DFT results

At the ωB97M-V//ωB97X-D3(BJ) level, gaseous VPhCl2 (name: dichloro(phenyl)vanadium) (remark: not checked against measurements) shows an adiabatic ionization energy (rearranged cation) of 8.12 eV.

According to HSE06 on r²SCAN+rVV10 geometries, a bilayer of H-WSeTe (Se-W-Te from the bottom) in AbA BaB stacking (sites lettered from the bottom, anions in capitals) (remark: not checked against measurements) has a valence-band maximum (VBM) at K vs. vacuum above the slab of -4.219 eV, a contribution of layer 1 from the bottom to the valence band maximum of 99 %, a contribution of layer 2 from the bottom to the valence band maximum of 1 %, a K-valley conduction band edge E_c relative to the vacuum level on the upper side of -3.105 eV, a share of the CBM partial charge density in layer 1 from the bottom of 0.00 % and a share of the CBM partial charge density in layer 2 from the bottom of 100 %.